BaLaBiI8 (C2) by PBEsol => mean distance from the I site to its first shell of neighbours 3.597 Å